Calculated properties

reaction of adsorbed MoF6 with adsorbed Si(CH3)3 to form adsorbed MoF5 and SiF(CH3)3 on Mo(110)
functional: harmonic transition-state theory on optB88-vdW//rev-vdW-DF2
remark: the same calculation in rev-vdW-DF2 missed its lab check on barriers; an adsorbed state has a lower form, perhaps behind a barrier; a lower minimum lies just before the saddle; only an estimate, as no saddle converged; further bonds break past the saddle
log10 of the forward rate constant in s⁻¹ (200 °C, per site at unit coverages): 10.7
log10 of the forward rate constant in s⁻¹ (300 °C, per site at unit coverages): 10.9
log10 of the forward rate constant in s⁻¹ (400 °C, per site at unit coverages): 11.1

cyclo[CCH2CH2CHCHCH2CH2CH]* → cyclo[CCH2CH2CHCHCH2CHCH]* + H* on Rh(100)
functional: harmonic transition-state theory on rev-vdW-DF2
remark: this method missed its lab check on barriers
log10 of the forward rate constant in s⁻¹ (200 °C): 12.9
log10 of the forward rate constant in s⁻¹ (300 °C): 12.9
log10 of the forward rate constant in s⁻¹ (400 °C): 12.9
log10 of the backward rate constant in s⁻¹ (300 °C, per site at unit coverages): 6.7

elementary step CF3* + * → CF2* + F* on Ir(100)
functional: harmonic transition-state theory on RPBE//rev-vdW-DF2
log10 of the forward rate constant in s⁻¹ (200 °C): 8.9
log10 of the forward rate constant in s⁻¹ (300 °C): 9.6
log10 of the forward rate constant in s⁻¹ (400 °C): 10.0
log10 of the backward rate constant in s⁻¹ (300 °C, per site at unit coverages): 7.7

reaction Ru(EtCp)(dmpd)* + O* → Ru(EtCp)* + CH3C(CH2)CHC(CH3)CH2O* on Ru(0001) precovered with 7.5 O per nm², 1.59 nm² cell, dmpd: 2,4-dimethylpentadienyl
functional: harmonic transition-state theory on r2SCAN+rVV10//rev-vdW-DF2
remark: the same calculation in rev-vdW-DF2 missed its lab check on clean surfaces' barriers; the barrier may be too low, as DFT didn't follow the whole path; the path may rise further; only an estimate, as no saddle converged; may be too fast, as any rise to the separated fragments isn't counted
log10 of the forward rate constant in s⁻¹ (200 °C, per site at unit coverages): -19.1
log10 of the forward rate constant in s⁻¹ (300 °C, per site at unit coverages): -13.2
log10 of the forward rate constant in s⁻¹ (400 °C, per site at unit coverages): -9.1